Simulation summary

Q: What does r2SCAN+rVV10 give for F2O2Se2 (C2, no. 5)?
A: The hole DOS effective mass is 1.3 m₀, the NV (300 K) is 3.6e+19 per cm³ and the E(VB) − E(VB−1) is 2.08 eV.

Q: What does r²SCAN give for calcium tetrafluoroborate (Ca(BF4)2) (C2/m, no. 12)?
A: The hole DOS effective mass is 19 m₀, the NV (300 K) is 2.1e+21 per cm³ and the E(VB) − E(VB−1) is 0.00 eV.